Compound & Symmetry & Case & Theory & Remark & Result & measured \\
\hline
Mg$_{2}$SiO$_{4}$ & P-3m1, No. 164 & substitutional niobium impurity at the magnesium site (site 2 of 2), 1 out of 12 & r²SCAN+rVV10 & - & total spin moment m$_{s}$ of the cell 3 μ_B; highest spin magnetic moment among all atomic sites 1.441 μ_B & - \\
WHfSi & Pnma, No. 62 & substitutional cobalt impurity at the silicon site, 1 out of 8 & LDA & doubtful: it includes the strain energy of another functional's geometry & substitution energy 1.81 eV & - \\
CuPt$_{2}$W & P4/mmm, No. 123 & neutral tungsten on the copper site, 32-atom supercell & N12 & - & density of states N(E) averaged over approximately E$_{F}$ ± 0.4 eV 0.558 states/eV per atom & - \\
Al$_{19}$MgMo$_{4}$ & P1, No. 1 & dopants close together & r²SCAN+SOC & - & density of states N(E) averaged over approximately E$_{F}$ ± 0.4 eV 0.213 states/eV per atom & - \\
ZnCuBa$_{2}$O$_{4}$ & P4/mmm, No. 123 & neutral interstitial hydrogen atom, 32-atom supercell & r²SCAN+D3(BJ) & - & density of states N(E) averaged over approximately E$_{F}$ ± 0.4 eV 0.126 states/eV per atom & - \\
La$_{2}$CaAs$_{2}$ & P4/mbm, No. 127 & (1 0 0) surface plane, 8.0 Å thin film & PBEsol & - & density of states N(E) averaged over approximately E$_{F}$ ± 0.2 eV 1.024 states/eV per atom & - \\
Ta6NbCo6 & R-3m & - & MACE-MPA-0 (machine-learned potential) & - & Voigt–Reuss–Hill shear modulus 81.79 GPa; VRH-averaged elastic modulus E 219.4 GPa; c$_{11}$ 360.2 GPa; c$_{12}$ 160.0 GPa; c$_{13}$ 167.0 GPa; c$_{33}$ 368.2 GPa & - \\
Hf$_{2}$S$_{3}$Te & - & freestanding sheet & r2SCAN & - & a-axis length 3.732 Å; lattice constant b 6.450 Å; distance between the outermost atomic planes 3.282 Å & - \\
Mn$_{3}$N$_{2}$ & R-3c, No. 167 & (0001) surface plane, 9.1 Å thin film & LDA & doubtful: it includes the strain energy of another functional's geometry & surface energy per unit area 1.32 J m-2 & - \\
Sc$_{3}$YC$_{2}$S$_{2}$ & P3m1, No. 156 & substitutional arsenic impurity at the sulfur site (next to 3 Sc and 3 Y), 12.5% As substitution & PBEsol & - & density of states N(E) averaged over approximately E$_{F}$ ± 0.4 eV 0.203 states/eV per atom & - \\
2H-MoSe$_{2}$ & P6$_{3}$/mmc, No. 194 & substitutional cobalt impurity at the molybdenum site, 1 out of 8 & r²SCAN+rVV10 & - & total spin moment m$_{s}$ of the cell 3 μ_B; highest spin magnetic moment among all atomic sites 1.847 μ_B & - \\
VTaCuO$_{6}$ & P1, No. 1 & - & HSE06 & not the ground state; doubtful: the cells may differ in a second way, such as a distortion that only some of them made, so their differences needn't come from the stated change & calculated band gap 2.87 eV & - \\
Hf$_{5}$Te$_{4}$ & I4/m, No. 87 & substitutional silver impurity at the hafnium site (13-fold site), 1 out of 15 & vdW-DF-cx & - & density of states N(E) averaged over approximately E$_{F}$ ± 0.4 eV 0.608 states/eV per atom & - \\
SnCsSbBr$_{6}$ & P312, No. 149 & - & PBEsol & - & Voigt–Reuss–Hill shear modulus 2.38 GPa; VRH-averaged elastic modulus E 6.62 GPa; c$_{11}$ 17.14 GPa; c$_{12}$ 13.41 GPa; c$_{13}$ 8.07 GPa & - \\
Mo$_{13}$Nb$_{3}$ & Pm-3m, No. 221 & neutral niobium vacancy, Mo-rich limit, 32-atom supercell & HSE06 & doubtful: it includes the strain energy of another functional's geometry & defect formation enthalpy ΔH$_{f}$ 4.36 eV & - \\
Au2Ga2Sn & P63/mmc & Al substituting for Ga, 1 in 12 & r²SCAN+SOC & - & density of states N(E) averaged over approximately E$_{F}$ ± 0.4 eV 0.287 states/eV per atom & - \\
In$_{3}$Sc$_{4}$YN$_{8}$ & Pm, No. 6 & neutral nitrogen vacancy (site 2 of 8), 32-atom supercell & PBEsol & doubtful: the moment doesn't fit the electron count, so bands are partly filled on this k-mesh & total spin moment m$_{s}$ of the cell 0.501 μ_B; highest spin magnetic moment among all atomic sites 0.045 μ_B & - \\
Nb2Sn3S6Se4 & P1 & V substituting for Sn (next to 4 S and 2 Se), 1 in 6 & HSE06+D3(BJ) & doubtful: it includes the strain energy of another functional's geometry & substitution energy -1.45 eV & - \\
Sn$_{2}$Pd$_{6}$Sc & P-62m, No. 189 & (10-10) surface plane, 12.9 Å thin film & PBEsol & - & surface energy per unit area 1.32 J m-2 & - \\
beta-PbO & - & substitutional tantalum impurity at the lead site, 1 out of 16 & r2SCAN & - & calculated width of the largest electronic gap close to E$_{F}$ 1.181 eV; calculated E$_{LUMO}$ − E$_{HOMO}$ 0.000 eV & undoped PbO (β-PbO massicot, orthorhombic, Pbcm): band gap = 2.7 eV \\
NaTlO2 & P63/mmc & Pb substituting for Na, 1 in 8 & r2SCAN & doubtful & substitution energy 1.79 eV & - \\
Ag$_{10}$LaSr & Pmmm, No. 47 & substitutional gold impurity at the silver site (site 2 of 5), 1 out of 20 & PBEsol & - & density of states N(E) averaged over approximately E$_{F}$ ± 0.4 eV 0.496 states/eV per atom & - \\
NbFrF$_{6}$ & R-3, No. 148 & (11-20) surface plane, 8.1 Å thin film & r2SCAN & - & surface energy per unit area 0.11 J m-2 & - \\
Cs$_{2}$PoI$_{6}$ & Fm-3m, No. 225 & (1 1 1) surface plane, 13.5 Å thin film & TM & - & calculated minimum direct energy gap 1.801 eV & - \\
Bi$_{6}$Te$_{7}$S & Cm, No. 8 & - & rev-vdW-DF2 & - & calculated band gap 0.00 eV & - \\
ZnCa$_{5}$O$_{6}$ & C2/m, No. 12 & (0 1 0) surface plane, 14.9 Å thin film & vdW-DF3-opt2 & - & ionization potential (IP) 3.79 eV & - \\
InZn$_{3}$Pd$_{4}$La$_{2}$ & P-4m2, No. 115 & neutral lanthanum vacancy, 30-atom cell, μ$_{i}$ = μ$_{i}$(pure element) & PBEsol & - & defect formation enthalpy ΔH$_{f}$ 3.75 eV & - \\
CaCs$_{4}$F$_{5}$ & I4/m, No. 87 & neutral cesium vacancy, 30-atom supercell & LDA & - & density of states N(E) averaged over approximately E$_{F}$ ± 0.4 eV 0.145 states/eV per atom & - \\
ZrOTe & P4/nmm, No. 129 & freestanding sheet, 1 layer thick & rVV10 & - & CBM depth below vacuum 4.62 eV & - \\
Sr2AlInBi4 & Pmma & - & LDA & - & density of states N(E) averaged over approximately E$_{F}$ ± 0.4 eV 0.476 states/eV per atom & - \\
Zr$_{3}$Y$_{4}$O$_{12}$ & P-1, No. 2 & substitutional phosphorus impurity at the oxygen site (site 1 of 6), 1 out of 24 & HSE06 & - & calculated width of the largest electronic gap close to E$_{F}$ 2.047 eV; calculated E$_{LUMO}$ − E$_{HOMO}$ 1.730 eV; total spin moment m$_{s}$ of the cell 1 μ_B; highest spin magnetic moment among all atomic sites 0.430 μ_B & - \\
Hf$_{4}$S$_{7}$Se & Cm, No. 8 & freestanding sheet, 2 ML & MACE-MPA-0+D3(BJ) (machine-learned potential) & - & cleavage energy 0.39 J m-2 & - \\